{"formula": "wurtzite-phase Al0.67Sc0.33N (0001) layer between two grounded Ta-terminated TaN (111) contacts", "case": "8 cation planes thick, ordered alloy with zigzag chains of the rarer cation, rock-salt TaN strained to fit the film, abrupt single-domain model, polarized from bottom to top, with one N vacancy in the outermost layer at the top interface, one per 55 Å², neutral cell", "xc": "r2SCAN+rVV10", "remark": "not checked against measurements; the electrode is strained by up to 5.4%; an electrode reconstructed", "relaxed vacancy–Ta nearest-neighbor distance [Å]": 2.91, "relaxed vacancy–Sc nearest-neighbor distance [Å]": 2.00, "relaxed vacancy–N nearest-neighbor distance [Å]": 2.96, "relaxed vacancy–Al nearest-neighbor distance [Å]": 1.80}